Simulation summary

formula	symmetry	system	method	result	observed
cubic cadmium thiogallate	#227	-2.4% uniaxial strain along [001]	r2SCAN	mass density 4.475 g/cm3; mean nearest-neighbour (NN) spacing 2.447 Å; minimum first-shell coordination distance d_min of S 2.438 Å; longest S bond length in the first coordination shell 2.498 Å; average transverse strain 1.078 %	unstrained CdGa2S4 (defect chalcopyrite, I-4): density 4.03 g/cm³
CdZn3S2Se2	P3m1	+2.4% uniaxial strain along [1-100], other dimensions held	r²SCAN0	calculated smallest valence-to-conduction band gap at the same k-point 2.680 eV	-
monoclinic AsGaNSb	#6	-	PBE	calculated electronic band gap 0.00 eV	-
rhombohedral Al2CS	#160	-3% biaxial strain in the (0001) plane, other dimensions held	PBEsol	total energy per atom referenced to zero strain 27.32 meV/atom; half-trace of the in-plane stress tensor (compression negative) -10.00 GPa	-